Relaxed structures from a DFT study of interstitial Mg at the perfect screw dislocation in Si (Fd-3m)

They can include metastable forms and reference structures, such as a clean host or a free molecule. Learned potentials proposed many of the starting structures, and made any amorphous part.

The defect in the dipole's cell (MgSi576, charge +2), relaxed in r2SCAN:
577
Lattice="20.3435 -18.8596 1.9249 19.8426 18.8596 -1.9245 0 0 15.3992" pbc="T T T"
Si 28.878 9.824 -0.957
Si 13.284 8.963 -0.689
Si 26.646 9.081 -0.732
Si 13.279 6.608 -0.625
Si 15.503 9.768 -0.551
Si 24.408 13.012 -0.574
Si 17.76 5.875 -0.459
Si 24.428 5.925 -0.529
Si 19.97 9.039 -0.491
Si 22.19 9.846 -0.534
Si 15.505 12.125 -0.519
Si 22.187 12.204 -0.483
Si 19.977 6.683 -0.448
Si 17.722 12.929 -0.443
Si 17.789 3.522 -0.319
Si 17.704 15.283 -0.312
Si 19.914 16.101 -0.291
Si 13.57 -0.45 0.049
Si 15.735 0.365 -0.028
Si 39.069 0.38 0.009
Si 19.857 18.452 -0.044
Si 5.598 0.442 0.08
Si 28.783 0.521 0.294
Si 24.643 -3.505 0.396
Si 13.504 -2.808 0.359
Si 5.489 2.786 0.358
Si 34.57 3.432 0.385
Si 26.866 -2.7 0.539
Si 32.31 2.494 0.489
Si 11.319 -3.695 0.643
Si 7.72 3.509 0.607
Si 11.304 -6.014 0.717
Mg 32.268 5.006 0.725
Si 7.712 5.883 0.703
Si 29.143 -6.674 0.839
Si 29.976 6.697 0.854
Si 30.021 9.056 0.921
Si 9.053 -6.676 1.044
Si 9.926 9.014 0.971
Si 9.926 6.651 1.05
Si 31.359 -5.909 1.186
Si 27.734 3.68 1.246
Si 27.735 5.997 1.176
Si 12.161 9.756 1.192
Si 25.537 9.855 1.241
Si 31.35 -3.535 1.284
Si 12.203 2.679 1.35
Si 14.408 5.844 1.347
Si 25.542 12.219 1.302
Si 6.762 -2.662 1.378
Si 16.63 6.644 1.44
Si 23.316 6.71 1.406
Si 16.625 8.999 1.391
Si 23.312 9.066 1.374
Si 18.844 9.805 1.433
Si 14.381 12.903 1.394
Si 4.544 -3.485 1.501
Si 33.586 -2.824 1.532
Si 25.55 2.787 1.53
Si 14.424 3.486 1.493
Si 21.098 5.902 1.483
Si 18.838 12.16 1.476
Si 21.055 12.967 1.466
Si 10.286 -0.546 1.602
Si 18.912 2.735 1.639
Si 21.123 3.547 1.617
Si 21.03 15.32 1.606
Si 33.486 -0.48 1.822
Si 25.495 0.429 1.841
Si 23.33 -0.384 1.917
Si 35.707 0.347 1.907
Si 2.201 0.415 1.906
Si 12.405 0.356 1.883
Si 18.987 0.386 1.905
Si 16.781 -0.429 1.955
Si 6.677 -0.337 2.027
Si 19.169 -16.129 2.18
Si 21.378 -15.307 2.201
Si 21.278 -3.537 2.209
Si 16.833 -2.782 2.186
Si 21.357 -12.952 2.332
Si 19.093 -6.69 2.338
Si 21.312 -5.89 2.349
Si 14.62 -3.583 2.29
Si 23.489 -2.724 2.256
Si 35.673 2.69 2.285
Si 4.365 3.575 2.284
Si 14.788 -12.981 2.447
Si 16.995 -12.18 2.369
Si 23.574 -12.147 2.408
Si 16.886 -9.828 2.423
Si 23.569 -9.789 2.44
Si 19.114 -9.045 2.381
Si 14.634 -5.937 2.42
Si 25.79 -6.629 2.514
Si 10.153 -2.769 2.511
Si 12.411 -9.074 2.619
Si 25.788 -8.984 2.578
Si 12.416 -6.725 2.63
Si 28.038 -3.5 2.584
Si 31.107 3.443 2.638
Si 28.028 -5.868 2.703
Si 8.814 2.869 2.654
Si 28.797 0.548 2.816
Si 31.092 5.898 2.802
Si 8.711 0.563 2.931
Si 28.88 9.84 2.903
Si 7.93 -5.861 3.035
Si 11.059 5.849 3.043
Si 32.508 -6.753 3.109
Si 28.851 2.855 3.102
Si 26.652 9.08 3.147
Si 7.945 -3.492 3.155
Si 30.245 -2.779 3.228
Si 11.062 3.483 3.183
Si 13.283 6.633 3.231
Si 26.645 6.724 3.164
Si 13.277 8.995 3.167
Si 24.426 5.93 3.33
Si 15.503 9.776 3.3
Si 22.187 9.839 3.314
Si 15.498 12.132 3.331
Si 24.405 13.001 3.265
Si 17.754 5.867 3.388
Si 19.973 6.677 3.397
Si 19.967 9.032 3.356
Si 22.185 12.196 3.364
Si 17.716 12.937 3.408
Si 34.717 -3.602 3.452
Si 3.395 -2.718 3.482
Si 15.563 2.698 3.474
Si 17.778 3.512 3.526
Si 24.447 3.577 3.457
Si 17.696 15.293 3.541
Si 36.927 -2.792 3.552
Si 22.238 2.766 3.563
Si 19.906 16.105 3.564
Si 26.759 -0.348 3.715
Si 3.244 -0.378 3.821
Si 36.881 -0.439 3.786
Si 15.605 0.357 3.83
Si 22.289 0.416 3.832
Si 39.087 0.38 3.834
Si 19.836 18.455 3.83
Si 13.38 -0.456 3.93
Si 20.099 -0.402 3.859
Si 32.493 0.339 3.861
Si 5.408 0.438 3.899
Si 22.5 -16.095 4.101
Si 18.046 -15.351 4.139
Si 17.952 -3.565 4.126
Si 20.164 -2.753 4.105
Si 30.374 -0.557 4.144
Si 24.633 -3.489 4.243
Si 13.49 -2.8 4.209
Si 5.476 2.795 4.21
Si 18.033 -12.996 4.298
Si 24.692 -12.931 4.335
Si 20.248 -12.176 4.271
Si 20.227 -9.819 4.311
Si 15.758 -6.714 4.333
Si 22.44 -6.657 4.299
Si 17.979 -5.919 4.258
Si 34.526 3.48 4.26
Si 15.77 -9.07 4.372
Si 22.45 -9.015 4.351
Si 24.662 -5.851 4.395
Si 26.854 -2.672 4.363
Si 32.315 2.66 4.428
Si 13.569 -12.194 4.493
Si 26.914 -12.15 4.506
Si 13.54 -9.844 4.503
Si 26.912 -9.796 4.519
Si 11.258 -3.519 4.458
Si 7.66 3.686 4.494
Si 11.264 -5.893 4.557
Si 7.672 6.004 4.569
Si 29.147 -6.688 4.693
Si 29.141 -9.046 4.766
Si 29.965 6.697 4.777
Si 9.93 9.024 4.822
Si 30.012 9.055 4.774
Si 9.047 -6.656 4.902
Si 9.924 6.666 4.896
Si 31.399 -6.028 5.019
Si 27.764 5.881 5.049
Si 31.411 -3.709 5.094
Si 12.159 9.773 5.069
Si 25.523 9.878 5.091
Si 6.771 -2.693 5.198
Si 12.214 2.649 5.227
Si 27.788 3.508 5.155
Si 14.408 5.831 5.194
Si 16.626 8.997 5.238
Si 23.307 9.068 5.225
Si 25.527 12.231 5.155
Si 4.551 -3.502 5.338
Si 14.433 3.469 5.346
Si 21.09 5.906 5.332
Si 16.63 6.638 5.29
Si 23.306 6.712 5.259
Si 18.847 9.804 5.281
Si 18.843 12.161 5.321
Si 14.382 12.907 5.252
Si 21.062 12.971 5.312
Si 33.597 -2.822 5.378
Si 25.56 2.781 5.388
Si 21.041 15.327 5.45
Si 8.692 0.533 5.451
Si 18.904 2.736 5.484
Si 21.114 3.552 5.464
Si 33.668 -0.464 5.692
Si 6.573 -0.37 5.732
Si 18.967 0.385 5.731
Si 25.683 0.438 5.662
Si 16.777 -0.432 5.758
Si 23.457 -0.376 5.76
Si 2.199 0.414 5.805
Si 35.832 0.354 5.768
Si 12.302 0.325 5.877
Si 19.174 -16.13 6.029
Si 21.384 -15.315 6.047
Si 16.826 -2.782 6.027
Si 14.615 -3.588 6.135
Si 21.288 -3.529 6.064
Si 23.504 -2.717 6.115
Si 35.686 2.694 6.113
Si 4.361 3.574 6.14
Si 21.365 -12.96 6.185
Si 16.897 -12.204 6.234
Si 19.107 -9.046 6.235
Si 19.096 -6.69 6.193
Si 21.316 -5.885 6.202
Si 23.581 -12.153 6.259
Si 16.885 -9.848 6.282
Si 23.569 -9.798 6.29
Si 14.634 -5.941 6.263
Si 14.683 -13.027 6.356
Si 25.795 -9.016 6.421
Si 12.409 -6.717 6.434
Si 25.786 -6.654 6.358
Si 28.007 -3.505 6.407
Si 8.823 2.755 6.361
Si 12.408 -9.073 6.458
Si 28.011 -5.872 6.545
Si 10.163 -2.879 6.505
Si 31.114 3.475 6.451
Si 31.145 5.843 6.573
Si 30.357 -0.587 6.663
Si 10.267 -0.574 6.781
Si 28.878 9.832 6.756
Si 7.913 -5.856 6.895
Si 30.255 -2.893 6.934
Si 11.043 5.845 6.886
Si 32.503 -6.732 7.006
Si 7.915 -3.491 7.033
Si 11.03 3.478 7.005
Si 26.631 6.734 6.973
Si 13.284 8.963 7.01
Si 26.647 9.082 6.97
Si 28.908 2.748 7.087
Si 13.279 6.608 7.074
Si 15.504 9.767 7.148
Si 24.408 13.012 7.126
Si 17.76 5.875 7.24
Si 24.422 5.926 7.174
Si 19.97 9.039 7.208
Si 22.19 9.847 7.166
Si 15.506 12.124 7.178
Si 22.186 12.204 7.216
Si 34.712 -3.6 7.302
Si 3.415 -2.72 7.324
Si 15.58 2.707 7.333
Si 24.438 3.572 7.306
Si 19.976 6.683 7.251
Si 17.723 12.929 7.255
Si 36.921 -2.79 7.412
Si 22.229 2.765 7.405
Si 17.79 3.522 7.381
Si 17.705 15.283 7.385
Si 19.915 16.102 7.408
Si 32.392 0.314 7.559
Si 22.284 0.413 7.635
Si 3.375 -0.377 7.678
Si 13.57 -0.449 7.749
Si 20.078 -0.403 7.685
Si 26.658 -0.377 7.707
Si 36.879 -0.44 7.681
Si 15.735 0.366 7.672
Si 39.066 0.383 7.708
Si 19.857 18.453 7.652
Si 5.598 0.443 7.779
Si 22.494 -16.093 7.962
Si 18.049 -15.34 7.985
Si 17.943 -3.562 7.973
Si 20.154 -2.753 7.95
Si 28.778 0.523 7.988
Si 18.024 -12.987 8.129
Si 20.24 -12.177 8.114
Si 22.439 -6.662 8.149
Si 17.969 -5.917 8.107
Si 24.642 -3.507 8.096
Si 13.505 -2.807 8.06
Si 5.489 2.786 8.057
Si 34.527 3.469 8.088
Si 24.694 -12.93 8.196
Si 20.228 -9.822 8.157
Si 15.757 -9.074 8.219
Si 22.449 -9.018 8.199
Si 15.749 -6.718 8.185
Si 24.661 -5.864 8.242
Si 26.863 -2.701 8.239
Si 32.312 2.638 8.215
Si 13.527 -12.221 8.301
Si 11.319 -3.694 8.344
Si 7.72 3.509 8.307
Si 26.908 -12.129 8.405
Si 13.53 -9.857 8.354
Si 26.91 -9.779 8.397
Si 11.305 -6.013 8.421
Si 7.713 5.883 8.402
Si 29.144 -6.674 8.538
Si 30.002 6.679 8.54
Si 29.145 -9.038 8.618
Si 30.021 9.038 8.62
Si 9.051 -6.67 8.747
Si 9.927 6.651 8.75
Si 9.926 9.014 8.67
Si 31.359 -5.909 8.885
Si 27.741 3.683 8.949
Si 27.754 6.002 8.872
Si 12.162 9.756 8.891
Si 25.537 9.856 8.942
Si 31.353 -3.535 8.978
Si 12.204 2.679 9.049
Si 14.408 5.845 9.047
Si 25.541 12.22 9.002
Si 6.762 -2.66 9.077
Si 16.631 6.644 9.14
Si 23.31 6.711 9.107
Si 16.625 9 9.09
Si 23.311 9.067 9.075
Si 18.844 9.805 9.133
Si 14.382 12.901 9.091
Si 4.544 -3.485 9.2
Si 33.584 -2.814 9.227
Si 25.558 2.79 9.232
Si 14.424 3.487 9.193
Si 21.094 5.903 9.184
Si 18.838 12.16 9.175
Si 21.055 12.967 9.165
Si 10.286 -0.546 9.302
Si 18.912 2.735 9.34
Si 21.122 3.547 9.318
Si 21.03 15.32 9.304
Si 33.48 -0.469 9.5
Si 25.494 0.431 9.541
Si 23.33 -0.384 9.618
Si 2.202 0.416 9.605
Si 12.405 0.356 9.583
Si 18.987 0.386 9.605
Si 35.702 0.351 9.606
Si 16.781 -0.429 9.655
Si 6.677 -0.336 9.726
Si 19.166 -16.126 9.879
Si 21.375 -15.306 9.901
Si 21.277 -3.54 9.909
Si 16.832 -2.782 9.886
Si 21.354 -12.951 10.032
Si 19.09 -6.698 10.038
Si 21.309 -5.893 10.049
Si 14.62 -3.584 9.99
Si 23.487 -2.725 9.955
Si 35.667 2.695 9.954
Si 4.365 3.575 9.983
Si 16.888 -12.216 10.072
Si 23.571 -12.147 10.108
Si 16.881 -9.858 10.124
Si 23.568 -9.79 10.14
Si 19.102 -9.053 10.081
Si 14.633 -5.938 10.12
Si 14.668 -13.029 10.166
Si 25.79 -6.63 10.213
Si 10.153 -2.769 10.212
Si 12.412 -9.082 10.323
Si 25.788 -8.984 10.277
Si 12.418 -6.734 10.33
Si 28.036 -3.502 10.282
Si 31.145 3.473 10.251
Si 28.027 -5.869 10.402
Si 8.814 2.869 10.354
Si 31.16 5.838 10.365
Si 28.795 0.553 10.505
Si 8.711 0.564 10.631
Si 28.88 9.845 10.59
Si 7.928 -5.855 10.736
Si 11.059 5.849 10.743
Si 32.509 -6.754 10.807
Si 28.9 2.857 10.783
Si 26.641 6.722 10.849
Si 26.655 9.079 10.845
Si 7.945 -3.488 10.855
Si 30.245 -2.785 10.922
Si 11.062 3.483 10.883
Si 13.283 6.633 10.931
Si 13.277 8.995 10.867
Si 24.423 5.931 11.027
Si 15.504 9.776 10.999
Si 22.187 9.84 11.014
Si 15.499 12.132 11.03
Si 24.405 13.002 10.965
Si 34.719 -3.605 11.139
Si 17.753 5.868 11.089
Si 19.972 6.677 11.099
Si 19.967 9.033 11.056
Si 22.185 12.196 11.064
Si 17.716 12.936 11.108
Si 36.928 -2.794 11.249
Si 3.395 -2.718 11.182
Si 15.562 2.699 11.174
Si 17.778 3.512 11.226
Si 24.45 3.577 11.155
Si 17.697 15.292 11.239
Si 22.24 2.766 11.264
Si 19.907 16.104 11.263
Si 26.763 -0.347 11.411
Si 3.244 -0.378 11.52
Si 36.884 -0.44 11.475
Si 32.495 0.337 11.546
Si 15.605 0.357 11.529
Si 22.289 0.416 11.531
Si 39.089 0.379 11.532
Si 19.837 18.454 11.528
Si 13.38 -0.456 11.63
Si 20.099 -0.402 11.559
Si 5.408 0.437 11.598
Si 22.5 -16.095 11.798
Si 18.039 -15.346 11.836
Si 17.952 -3.566 11.826
Si 20.163 -2.753 11.804
Si 30.374 -0.562 11.823
Si 24.633 -3.49 11.942
Si 13.49 -2.8 11.908
Si 5.476 2.795 11.909
Si 34.527 3.482 11.937
Si 18.015 -12.99 11.972
Si 24.693 -12.931 12.033
Si 20.234 -12.178 11.966
Si 20.225 -9.821 12.006
Si 22.447 -9.016 12.05
Si 15.758 -6.72 12.031
Si 22.439 -6.658 11.998
Si 17.976 -5.921 11.956
Si 13.541 -12.233 12.13
Si 15.761 -9.077 12.061
Si 24.662 -5.852 12.094
Si 26.853 -2.672 12.059
Si 32.314 2.665 12.066
Si 26.914 -12.15 12.205
Si 13.544 -9.881 12.197
Si 26.912 -9.796 12.218
Si 11.258 -3.52 12.158
Si 7.66 3.686 12.194
Si 11.264 -5.894 12.253
Si 7.671 6.004 12.268
Si 29.949 6.697 12.28
Si 29.146 -6.69 12.392
Si 29.141 -9.047 12.466
Si 9.93 9.024 12.522
Si 30.013 9.051 12.456
Si 9.047 -6.653 12.6
Si 9.924 6.666 12.595
Si 31.4 -6.032 12.718
Si 27.77 5.879 12.728
Si 31.41 -3.713 12.789
Si 27.805 3.504 12.825
Si 12.159 9.773 12.769
Si 25.523 9.878 12.787
Si 6.771 -2.693 12.899
Si 12.213 2.65 12.927
Si 14.408 5.831 12.894
Si 16.625 8.998 12.938
Si 23.307 9.068 12.925
Si 25.528 12.231 12.855
Si 4.551 -3.501 13.038
Si 14.432 3.469 13.046
Si 21.091 5.906 13.033
Si 16.629 6.639 12.99
Si 23.308 6.712 12.957
Si 18.847 9.804 12.981
Si 18.843 12.161 13.022
Si 14.383 12.904 12.953
Si 21.061 12.971 13.013
Si 33.601 -2.842 13.069
Si 25.572 2.782 13.082
Si 8.691 0.533 13.151
Si 18.903 2.736 13.184
Si 21.114 3.552 13.163
Si 21.041 15.327 13.15
Si 33.685 -0.487 13.354
Si 6.573 -0.37 13.432
Si 18.967 0.385 13.43
Si 25.686 0.438 13.357
Si 16.777 -0.433 13.457
Si 23.46 -0.375 13.459
Si 35.841 0.344 13.463
Si 2.2 0.413 13.505
Si 12.301 0.325 13.577
Si 19.176 -16.131 13.718
Si 21.385 -15.315 13.746
Si 16.825 -2.783 13.726
Si 14.614 -3.589 13.834
Si 21.289 -3.529 13.763
Si 23.505 -2.717 13.814
Si 35.695 2.688 13.777
Si 4.362 3.574 13.84
Si 21.365 -12.959 13.874
Si 16.893 -12.204 13.918
Si 19.106 -9.046 13.931
Si 19.095 -6.69 13.89
Si 21.316 -5.885 13.9
Si 14.676 -13.023 14.007
Si 23.582 -12.153 13.955
Si 16.884 -9.848 13.97
Si 23.569 -9.798 13.988
Si 14.632 -5.943 13.958
Si 12.408 -9.081 14.136
Si 25.795 -9.017 14.121
Si 12.408 -6.723 14.131
Si 25.785 -6.655 14.057
Si 28.002 -3.509 14.104
Si 8.823 2.755 14.06
Si 31.104 3.445 14.102
Si 31.058 5.892 14.119
Si 28.01 -5.875 14.244
Si 10.163 -2.879 14.204
Si 30.331 -0.602 14.338
Si 10.267 -0.574 14.481
Si 7.913 -5.857 14.593
Si 30.252 -2.907 14.632
Si 11.042 5.845 14.586
Si 32.503 -6.732 14.707
Si 7.915 -3.492 14.734
Si 11.03 3.478 14.705
Si 26.641 6.734 14.658
Si 28.895 2.743 14.781
Si 34.713 -3.603 15.002
Si 3.414 -2.72 15.024
Si 15.579 2.706 15.033
Si 24.442 3.571 14.998
Si 36.922 -2.793 15.112
Si 22.231 2.765 15.103
Si 32.398 0.195 15.236
Si 22.285 0.413 15.334
Si 3.375 -0.377 15.379
Si 20.078 -0.403 15.384
Si 26.66 -0.376 15.405
Si 36.882 -0.443 15.38
Si 20.154 -2.753 15.649
Si 22.495 -16.093 15.66
Si 18.06 -15.345 15.682
Si 17.942 -3.561 15.672
Si 18.043 -12.991 15.797
Si 20.255 -12.174 15.808
Si 22.44 -6.661 15.848
Si 17.969 -5.918 15.804
Si 24.694 -12.93 15.894
Si 20.23 -9.819 15.853
Si 15.758 -9.074 15.908
Si 22.451 -9.017 15.897
Si 15.747 -6.716 15.882
Si 24.663 -5.863 15.941
Si 13.538 -12.209 15.962
Si 13.523 -9.843 16.048
Si 26.908 -12.129 16.104
Si 26.909 -9.779 16.096
Si 29.145 -9.038 16.318
